| Formula | Symmetry | Case | Method | Result |
|---|---|---|---|---|
| VSeTe | - | sheet, +3% uniaxial strain along a shortest lattice vector, other dimensions held | r²SCAN+rVV10 | largest spin moment on one atom 1.279 μB; energy relative to the unstrained cell 7.047 meV/atom; uniaxial stress, positive in tension 2.122 N/m |
| GeSnS2Se2 | P3m1 | - | rev-vdW-DF2 | energy of formation -0.29 eV/atom |